DFT results

PBEsol predicts that ScIn3C3 [P63/mmc] has a bulk modulus of 125 GPa. r2SCAN+rVV10 gives ordered Ca$_{0.5}$Sr$_{0.5}$S$_{0.5}$Te$_{0.5}$ [R3m] a hole mass (harmonic mean over directions) of 0.439 m_e.